Simulation summary

Compound  Case  Theory  Remark  Result
InGaZnO4 in the amorphous state  O atom (bonded to 2 Ga and 1 Zn; 3.15 Å from the defect) at interstitial H (charge +1; as a hydroxyl; nearest metals Ga at 2.3 Å, Ga at 2.4 Å, Zn at 2.6 Å, Zn at 2.6 Å and Ga at 2.9 Å)  HSE06 on r2SCAN geometries  such values missed their lab check; a learned potential made the glass  quadrupole coupling C_Q of ¹⁷O -5.93 MHz
Si(100)-(2×1) surface with two H per dimer (one on each atom) versus an amorphous SiO2 surface with 4.1 OH sites per nm²  initial uptake of MoCl5 after the inhibitor acetic acid (100 Pa; a layer with a one-molecule gap in each cell wherever it stays), precursor pressure of 10 Pa  transition-state theory on HSE06-D3(BJ)//r2SCAN+rVV10 (no better than guessing on published processes)  r2SCAN+rVV10 missed its lab check on sticking probabilities; first steps on ideal surfaces, not a film's selectivity; one patch of a glass that a learned potential made; the slab has a lower form; this approach missed its lab check on selectivity  log10 of the uptake rate on H-terminated Si over that on SiO2 (250 °C) 4.4
the gas-phase reaction Zr(tBu)(OMe)3 → ZrH(OMe)3 + Me2C=CH2  -  transition-state theory on ωB97M-V//PBE0-D3(BJ)  not checked against measurements  log10 of the high-pressure rate constant in s⁻¹ (200 °C) -2.3; log10 of the high-pressure rate constant in s⁻¹ (300 °C) 0.4; log10 of the high-pressure rate constant in s⁻¹ (400 °C) 2.3
reaction Hhfac* → hfac* + H* on Rh(111)  Hhfac: hexafluoroacetylacetone (enol), hfac: hexafluoroacetylacetonate  harmonic transition-state theory on RPBE//rev-vdW-DF2  the reactant is unbound in this method, so this means little  log10 of the forward rate constant in s⁻¹ (200 °C) 5.3; log10 of the forward rate constant in s⁻¹ (300 °C) 6.7; log10 of the forward rate constant in s⁻¹ (400 °C) 7.8
H-covered Si(110) with one adatom bound to each topmost Si  etch step (*Si)(*SiH)SiF2 + HF(g) → (*SiH)SiF3 + *SiH (HF breaking the Si-Si back bond; once the site has reacted with 1 HF), 1.25 nm² surface cell  r2SCAN+rVV10  -  Si-F distance at the transition state (a bond that the reaction forms) 1.94 Å; Si-H distance at the transition state (a bond that the reaction forms) 1.99 Å; F-H distance at the transition state (a bond that the reaction breaks) 1.04 Å; Si-Si distance at the transition state (a bond that the reaction breaks) 2.88 Å; lower bound on the transition state's imaginary frequency 367 cm-1
reaction GaH2Cl(g) + e⁻ → GaH2⁻(g) + Cl(g)  -  B2GP-PLYP-D3(BJ)//ωB97X-D3(BJ)  not checked against measurements  thermochemical threshold energy at 0 K 3.47 eV
amorphous In-Ga mixed oxide with a molar In-to-Ga ratio of 1:1  O atom (neighbours Ga at 1.88 Å (which has 5 O), Ga at 2.05 Å (5 O), In at 2.10 Å (5 O), In at 2.37 Å (6 O)), defect-free, melt-quenched sample 3  LAK ΔSCF on r2SCAN geometries  not checked against measurements; a learned potential made the glass  core-level O 1s binding-energy shift (relative to its element's mean in the defect-free film) 0.11 eV
amorphous In-Ga-Zn oxide (In:Ga:Zn = 2:1:3)  O atom (neighbours In at 2.05 Å (which has 5 O), In at 2.07 Å (5 O), In at 2.23 Å (6 O); 2.62 Å from the defect) at an O vacancy (charge +1; the missing O was bonded to 3 In and 1 Zn; nearest metals Zn at 1.9 Å, In at 2.1 Å, In at 2.6 Å, In at 2.6 Å and In at 3.2 Å)  DFT-r2SCAN  a learned potential made the glass; it may ionize in a larger cell; this form is never the stable one in HSE06  net s spin on the atom (in its PAW sphere) 0.003 electrons; net p spin on the atom (in its PAW sphere) 0.067 electrons